Computed values

Task: estimate the PBEsol result for InGa2Al3N6 in P3m1, no. 156.
Answer: mean atomic volume 11.6 Å^3/atom

Task: estimate the LAK result for ordered In0.5Ga0.5N in P4/mmm, no. 123.
Answer: mean atomic volume 11.5 Å^3/atom

Q: What does PBE give for ordered PbS0.75Se0.125Te0.125 in R-3m, no. 166?
A: The mean atomic volume is 28.4 Å^3/atom.

Task: estimate the MACE-MPA-0 (machine-learned potential) result for ordered Sn0.5Ge0.5S in P4/mmm, no. 123.
Answer: mean atomic volume 22.7 Å^3/atom